Calculated properties

formula & system & functional & remark & formation plus migration energy for long-range diffusion, from the lowest-energy site, charge state +2 [eV] \\
\hline
missing oxygen atom in a low-density amorphous InGaZnO$_4$ network of 4.75 g/cm³ & mean over samples, E$_F$ = E$_c$, versus ½O$_2$ & HISS & a learned potential made the glass; not checked against measurements & 5.40 \\